First-principles data

| Crystal | Space group | System | Method | Remark | ΔEf [eV] |
|---|---|---|---|---|---|
| Mo₂Ta₂W₃ | C2/m, No. 12 | neutral Mo-on-Ta antisite defect (Mo_{Ta}), 28-atom host supercell, chemical potentials taken from the elemental phases | r2SCAN meta-GGA | - | 0.23 |
| Sr2Zn2Sb2O | P63/mmc | neutral Sr vacancy (3-fold site), 42-atom cell, from the pure elements | PET-OMat-S (machine-learned potential) | - | 3.99 |
| Ba₂LaNbO₆ | P2₁/c, No. 14 | neutral O vacancy defect (Vac_{O}) (site 3 of 3), 40-atom host supercell, chemical potentials taken from the elemental phases | DFT (PBEsol) | - | 6.30 |
| Sn4PtSe10 | P-3m1 | neutral Pt-on-Sn antisite (site 1 of 2), 45-atom cell, from the pure elements | rVV10 | - | -0.41 |
| IrPtSi | F4̄3m, No. 216 | neutral interstitial Si (Siᵢ), 48-atom host supercell, chemical potentials taken from the elemental phases | DFT-LDA | doubtful: it includes the strain energy of another functional's geometry | -0.36 |
| MoP₃TaW | Pmm2, No. 25 | neutral interstitial Ta (Taᵢ), 48-atom host supercell, chemical potentials taken from the elemental phases | SevenNet-l3i5 (machine-learned potential) | - | 3.64 |
| Ba₃O₇Sc₂ | I4/mmm, No. 139 | neutral Ba vacancy defect (Vac_{Ba}) (9-fold site), 60-atom host supercell, chemical potentials taken from the elemental phases | DFT (PBEsol) | doubtful: a missing or small moment may come from starting with too little spin, or none | 8.69 |
| Cd₃Se₃TeZn | Pm, No. 6 | neutral Zn-on-Cd antisite defect (Zn_{Cd}) (site 1 of 3), 32-atom host supercell, chemical potentials taken from the elemental phases | HSE06 hybrid DFT | - | -0.08 |
| CdMg₂O₆Zn₃ | Pm, No. 6 | neutral interstitial Cd (Cdᵢ), 24-atom host supercell, chemical potentials taken from the elemental phases | DFT-LDA | doubtful: it includes the strain energy of another functional's geometry | 3.07 |
| InGaPAs | Pm | neutral Ga vacancy (site 2 of 3), 24-atom cell, from the pure elements | r2SCAN meta-GGA | doubtful | 3.53 |
| La2RhPdGe4 | Pm | neutral La vacancy (next to 10 Ge, 4 Pd and 1 Rh), 32-atom cell, from the pure elements | r2SCAN meta-GGA | - | 4.80 |
| Cd₃Se₇Zn₄ | R3, No. 146 | neutral Cd vacancy defect (Vac_{Cd}), 42-atom host supercell, chemical potentials taken from the elemental phases | DFT (PBEsol) | doubtful | 3.02 |
| La2Ni2SbP | P-6m2 | neutral P vacancy, 24-atom cell, from the pure elements | PET-OMat-S (machine-learned potential) | - | 3.90 |
| YPt2Cu | P4/mmm | neutral Cu vacancy, 32-atom cell, from the pure elements | SG4 | doubtful: it includes the strain energy of another functional's geometry | 1.12 |
| Hf₃N₅Zr₂ | Cm, No. 8 | neutral Hf-on-Zr antisite defect (Hf_{Zr}) (site 1 of 2), 30-atom host supercell, chemical potentials taken from the elemental phases | PET-MAD-S 1.6 (machine-learned potential) | - | -0.15 |
| La₂MgSn₉ | P4/mmm, No. 123 | neutral Sn vacancy defect (Vac_{Sn}) (site 1 of 4), 24-atom host supercell, chemical potentials taken from the elemental phases | r2SCAN meta-GGA | doubtful | 0.18 |
| Mg3HfPd4 | I4/mmm | neutral C interstitial, 32-atom cell, from the pure elements | DFT (PBEsol) | - | 2.02 |
| MgMoPd6 | P4/mmm | neutral Mg vacancy, 32-atom cell, from the pure elements | r2SCAN meta-GGA | - | 2.99 |
| CdMgTe₄Zn₂ | I4̄, No. 82 | neutral Mg vacancy defect (Vac_{Mg}), 40-atom host supercell, chemical potentials taken from the elemental phases | r2SCAN meta-GGA | doubtful | 3.81 |
| Cs2Cu3HfF12 | R-3m | neutral Cs interstitial, 36-atom cell, from the pure elements | SevenNet-l3i5 (machine-learned potential) | not the ground state | -2.48 |
| Ca2PtAl3 | P63/mmc | neutral B interstitial, 36-atom cell, from the pure elements | DFT (PBEsol) | - | 1.88 |
| ZrNbTi6Si8 | P2/m | neutral Ti vacancy (site 4 of 4), 32-atom cell, from the pure elements | DFT (PBEsol) | - | 1.99 |
| FePd9Ag2 | P4/mmm | neutral Ag vacancy, 24-atom cell, from the pure elements | DFT (PBEsol) | - | 1.64 |
| In5GaP5Sb | Pmm2 | neutral In vacancy (site 2 of 5), 24-atom cell, from the pure elements | DFT (PBEsol) | - | 2.07 |
| GeSi₄Sn₅ | Cm, No. 8 | neutral Ge-on-Si antisite defect (Ge_{Si}) (next to 4 Sn), 30-atom host supercell, chemical potentials taken from the elemental phases | PBEsol+D3(BJ) | doubtful: it includes the strain energy of another functional's geometry | -0.25 |
| AlPtZn₂ | P6₃/mmc, No. 194 | neutral Al-on-Zn antisite defect (Al_{Zn}), 32-atom host supercell, chemical potentials taken from the elemental phases | DFT (PBEsol) | - | -0.55 |
| Ca₃Pd₂ | P4/mbm, No. 127 | neutral Pd vacancy defect (Vac_{Pd}), Ca-rich environment, 30 atoms per supercell | vdW-DF3-opt2 | doubtful: it includes the strain energy of another functional's geometry | -0.02 |
| AlAsGa₅N₅ | P3, No. 143 | neutral Ga vacancy defect (Vac_{Ga}) (site 3 of 3), 36-atom host supercell, chemical potentials taken from the elemental phases | r²SCAN+rVV10 | doubtful: it includes the strain energy of another functional's geometry | 7.01 |
| LaNiAgSi2 | P4/nmm | neutral Ag vacancy, 30-atom cell, from the pure elements | N12 | doubtful: it includes the strain energy of another functional's geometry | 2.18 |
| GaPt₆Ta | P4/mmm, No. 123 | neutral Ta-on-Ga antisite defect (Ta_{Ga}), 32-atom host supercell, chemical potentials taken from the elemental phases | DFT (PBEsol) | - | 0.08 |
| As₂In₅Sb₃ | Cm, No. 8 | neutral interstitial H (Hᵢ), 30-atom host supercell, chemical potentials taken from the elemental phases | HSE06 hybrid DFT | doubtful: it includes the strain energy of another functional's geometry | 1.35 |
| GeIn₂MnO₆ | R3, No. 146 | neutral In-on-Mn antisite defect (In_{Mn}), 40-atom host supercell, chemical potentials taken from the elemental phases | DFT (PBEsol) | - | 0.31 |